{"formula": "NiAu5Cu6", "sg": "Cmmm", "case": "neutral Au vacancy (site 2 of 3), 36-atom cell, from the pure elements", "xc": "N12", "remark": "doubtful: it includes the strain energy of another functional's geometry", "E_form [eV]": 1.8}
{"formula": "CuTiO3", "sg": "P-1", "case": "N substituting for O (site 3 of 3), 1 in 18", "xc": "HSE06", "calculated E_gap (HOMO-LUMO) [eV]": 1.725, "total spin magnetic moment of the cell [μ_B]": 1, "highest spin magnetic moment among all atomic sites [μ_B]": 0.755}